First-principles data

We ran PET-OMat-S+D3(BJ) (machine-learned potential) on Bi2Sb2S3Se3 (R3m) (remark: without LO-TO splitting) and found that its top zone-centre optical mode is 263 cm⁻¹.